DFT results

Calculations on the gas-phase reaction SiCl3(hfac) → SiCl3 + hfac (hfac: hexafluoroacetylacetonato) with PBE0-D3(BJ) yield a shortest Si-O distance to the leaving ligand in the reactant of 1.643 Å, a maximum Si-O distance to the leaving ligand in the reactant of 3.121 Å, a Wiberg-Mayer bond order to the leaving group (total) of 0.68, a k_rel (relaxed force constant) of the bond undergoing dissociation of 412 N/m, an atoms-in-molecules (AIM) charge on the leaving ligand in the reactant of -0.84 e and an electronic dissociation energy to unrelaxed fragments of 446 kJ mol⁻¹.